GLLB-SC run on rhombohedral Ti₂Pt₂GeSi (#160), +1% equibiaxial strain in (112̄0) (remark: doubtful: the pseudopotential, basis or grid may have caused an error) finished: electron effective mass m* = 0.55 m0
DFT (LDA) run on δ-GaSe (#186), +0.5% axial strain in the [112̄0] direction finished: electron effective mass m* = 0.10 m0 [experiment: unstrained GaSe (phase not stated): electron mass 1.6 m_e (along c, indirect-gap conduction band minimum)]
DFT-PBEsol run on hexagonal ZrSiC₂ (#186) finished: electron effective mass m* = 0.45 m0
DFT (r2SCAN) run on orthorhombic MgZnSn₄O₁₀ (#38), -2% equibiaxial strain in (001) finished: electron effective mass m* = 0.27 m0